Calculated properties

dissociation step *CCC → *C2 + *C on the (0001) facet of Ru
functional: rev-vdW-DF2
remark: not checked against measurements
ΔE_rxn (species adsorbed separately): -0.27 eV